According to derived from displacements and Berry phases for the dielectric response (r2SCAN+U), monoclinic Ra$_{2}$Mn(OH)$_{6}$ (P2$_{1}$/c, #14) has an ω$_{min}$ of the polar optical modes of 58 cm^-1.

At the HSE06 with spin-orbit coupling where it matters, averaged at 300 K, over all directions level, monoclinic potassium cadmium tin oxide K$_{2}$CdSnO$_{4}$ (C2, #5) shows an average hole effective mass (HSE06) of 2.68 m₀.

At the r²SCAN level, the (115) surface of Sr5Rh14B10 (Fmmm) shows a surface formation energy of 1.6 J m-2.

At the r2SCAN+rVV10 level, the (103) surface of orthorhombic scandium palladium silicide Sc$_{5}$Pd$_{4}$Si$_{6}$ (Immm, #71) shows a surface formation energy of 1.9 J m-2.

According to r2SCAN+rVV10, monoclinic Ge(SO$_{4}$)$_{2}$ (C2/c, #15) has a G of 13 GPa and an elastic modulus of 31 GPa.

According to r²SCAN, the (100) surface of monoclinic cadmium aluminum oxide CdAl$_{4}$O$_{7}$ (C2/c, #15) has an E$_{vac}$ − E$_{VBM}$ of 6.6 eV.

At the HSE06 level, BaZrF6 (Cmme) shows a calculated lowest direct bandgap of 8.69 eV.

According to r2SCAN's bands fitted to HSE06's (with spin-orbit coupling), rhombohedral yttrium scandium oxide Y$_{3}$ScO$_{6}$ (R3, #146) (temperature: 600, bands: hse06, carriers: holes, doping: 19) has a HSE06 band gap of the underlying bands, including spin–orbit coupling of 6.20 eV.

According to r2SCANh, of the electrons alone, at long wavelengths, orthorhombic strontium zirconium oxide SrZr$_{2}$O$_{5}$ (Pnma, #62) has a birefringence magnitude of 0.012 and an optical index n of 1.924.

At the r²SCAN level, CuAu-ordered InGaSb$_{2}$ shows a total magnetic moment per atom of 0.0 μB/atom.

According to r2SCAN+rVV10, Zr6CuBi2 (P-62m) has a D$_{calc}$ of 8.53 g/cm3, an E$_{compound}$ − E$_{competing}$ phases of -32 meV/atom, a cohesive energy of 5.37 eV/atom and a density of states at the Fermi level of 0.76 per eV per atom.

According to r²SCAN, orthorhombic niobium boride Nb$_{3}$B$_{4}$ (Immm, #71) has a clean-limit London penetration depth (r2SCAN, with any spin-orbit correction) of 39 nm, a clean-limit coherence length (r2SCAN, with any SOC correction) of 3485 nm, a r2SCAN λ⟨ω²⟩ with spin-orbit correction where applied of 756 meV² and an Allen-Dynes logarithmic average frequency ω$_{ln}$ (r2SCAN, any SOC correction included) of 35.9 meV.

According to DD-r2SCANH with spin-orbit coupling, AgMgAlTe3 (Cm) has an energy by which the lowest direct gap exceeds the band gap with the DD-r2SCANH functional of 0.00 eV.

At the r2SCAN+U level, triclinic CuCd$_{2}$(PO$_{4}$)$_{2}$ (P$\bar{1}$, #2) shows a D$_{calc}$ of 4.84 g/cm3 and an E$_{compound}$ − E$_{competing}$ phases of -16 meV/atom.

According to Boltzmann equation in r2SCAN, rhombohedral barium iridium oxide Ba$_{3}$Ir$_{2}$O$_{9}$ (R$\bar{3}$c, #167) has a relative coherence contribution to the lattice thermal conductivity at 300 K (BTE, r2SCAN) of 11.16 % and an average relative linewidth ⟨Γ/ω⟩ at 300 K from the r2SCAN phonon Boltzmann equation of 1.89 %.

According to r²SCAN, cubic intermetallic MoRe$_{3}$ (Fm$\bar{3}$m, #225) has a bulk modulus B$_{0}$ of 354 GPa.

According to r²SCAN, orthorhombic copper vanadium oxide Cu$_{2}$V$_{2}$O$_{7}$ (Fdd2, #43) has a formation energy per atom of -1.9 eV/atom.

According to r²SCAN, the (001) surface of Ba3Sn2O7 (I4/mmm) has an E$_{vac}$ − E$_{VBM}$ of 3.9 eV.

At the r²SCAN level, hexagonal hafnium platinum antimonide Hf$_{6}$PtSb$_{2}$ (P$\bar{6}$2m, #189) shows a resistivity–mean free path product of 18.7 10⁻¹⁶ Ω m², a minimum ρλ over the transport axes of 7.2 10⁻¹⁶ Ω m², a ρ$_{0λ}$ along the worst transport axis of 92.9 10⁻¹⁶ Ω m² and a spin polarization of the current (negative for minority spin) of 0.00 %.

At the ensemble Monte Carlo (on r2SCAN's valleys corrected by HSE06) level, tetragonal Cd$_{2}$SnGeP$_{4}$ (I$\bar{4}$, #82) shows a mean electron velocity over the first 50 nm of travel (E = 100 kV/cm) of 4.24 10⁷ cm/s and an electron drift velocity under an applied field of 100 kV/cm of 0.73 10⁷ cm/s.

At the r²SCAN level, Li3YBi2 (P-3m1) shows a formation energy per atom of -0.8 eV/atom.

According to r2SCAN, with independent particles, orthorhombic intermetallic Ti$_{6}$Zn$_{5}$In (Immm, #71) has a film k at 193 nm of 2.71 and a refractive index n of the film at 193 nm of 1.60.

According to r2SCAN, from the optical spectrum, hexagonal intermetallic CaZnSn (P6$_{3}$mc, #186) has an intraband plasma frequency of 1.67 eV.

According to r²SCAN, tetragonal calcium cadmium nitride Ca$_{2}$CdN$_{2}$ (I4/mmm, #139) has an electronic part of the relative permittivity at the r²SCAN level of 6.55.